DFT results

crystal, space group, method, result
UPu5P6, C2/m, DFT-r2SCAN, number of 3p electrons per phosphorus atom in filled states 3.5; occupied P 3p band centre relative to EF -2.43 eV
PdNi₃Ti₃As₄, Pm, DFT-r2SCAN, number of 4s electrons per arsenic atom in filled states 1.6; occupied As 4s band centre relative to EF -12.26 eV; number of 4p electrons per arsenic atom in filled states 3.9; occupied As 4p band centre relative to EF -4.43 eV
RuSe, P4/nmm, r²SCAN+rVV10, number of 4d electrons per ruthenium atom in filled states 7.3; occupied Ru 4d band centre relative to EF -2.58 eV; number of 4p electrons per selenium atom in filled states 4.1; occupied Se 4p band centre relative to EF -4.91 eV
V₃Zr₂Ge₄, P2₁/c, DFT-r2SCAN, number of 4p electrons per germanium atom in filled states 3.0; occupied Ge 4p band centre relative to EF -3.75 eV
RuHf₁₀Sb₅, I422, DFT-r2SCAN, number of 5p electrons per antimony atom in filled states 3.5; occupied Sb 5p band centre relative to EF -4.13 eV
TlAs2O6, P-31m, DFT-r2SCAN, number of 6s electrons per thallium atom in filled states 1.3; occupied Tl 6s band center relative to the valence band maximum -2.78 eV; number of 6p electrons per thallium atom in filled states 0.6; occupied Tl 6p band center relative to the valence band maximum -3.64 eV; number of 4s electrons per arsenic atom in filled states 0.7; occupied As 4s band center relative to the valence band maximum -9.92 eV
C₂₄H₄₂As₂Cl₂Pd, P-1, r²SCAN+rVV10, number of 1s electrons per hydrogen atom in filled states 0.6; occupied H 1s band center relative to the valence band maximum -4.96 eV; number of 3p electrons per chlorine atom in filled states 5.5; occupied Cl 3p band center relative to the valence band maximum -1.86 eV
Nb₃Se₄, C2/m, DFT-r2SCAN, number of 4d electrons per niobium atom in filled states 4.2; occupied Nb 4d band centre relative to EF -2.70 eV; number of 4p electrons per selenium atom in filled states 4.4; occupied Se 4p band centre relative to EF -4.10 eV
Sn₂PbLi₈, R-3m, DFT-r2SCAN, number of 6s electrons per lead atom in filled states 1.6; occupied Pb 6s band centre relative to EF -8.43 eV; number of 6p electrons per lead atom in filled states 4.0; occupied Pb 6p band centre relative to EF -1.44 eV; number of 5s electrons per tin atom in filled states 1.5; occupied Sn 5s band centre relative to EF -7.23 eV
Sc2Rh5ZnB2, P4/mbm, DFT-r2SCAN, number of 3d electrons per scandium atom in filled states 1.7; occupied Sc 3d band centre relative to EF -2.78 eV; number of 4d electrons per rhodium atom in filled states 8.3; occupied Rh 4d band centre relative to EF -3.03 eV; number of 3d electrons per zinc atom in filled states 10; occupied Zn 3d band centre relative to EF -6.96 eV
Ba₂TiO₆Te, R3, DFT-r2SCAN, number of 5p electrons per barium atom in filled states 5.9; occupied Ba 5p band center relative to the valence band maximum -12.01 eV; number of 3d electrons per titanium atom in filled states 2.1; occupied Ti 3d band center relative to the valence band maximum -3.64 eV; number of 5s electrons per tellurium atom in filled states 1.4; occupied Te 5s band center relative to the valence band maximum -8.42 eV
ZnTi₄GeN₂, P-6m2, DFT-r2SCAN, number of 4p electrons per germanium atom in filled states 2.9; occupied Ge 4p band centre relative to EF -3.70 eV; number of 2p electrons per nitrogen atom in filled states 4.1; occupied N 2p band centre relative to EF -5.69 eV